Computed values

PBEsol gives the coincidence interface of tetragonal WSi2(110) with Si-terminated 3C-SiC(111) (4:9 supercell match, relative rotation 0.2°, with the strain (-1.7% and -2.5%) applied to SiC) (remark: the same calculation in r2SCAN missed its lab check; an idealized interface) a work of adhesion of the interface of 3.92 J m-2.